First-principles data

1. ZrTi2NbVN5 (R3m), no spin: r2SCAN crystallographic density Dx 6.62 g/cm³, cohesive energy (E_coh) 6.59 eV/atom, DOS at EF 0.537 per eV per atom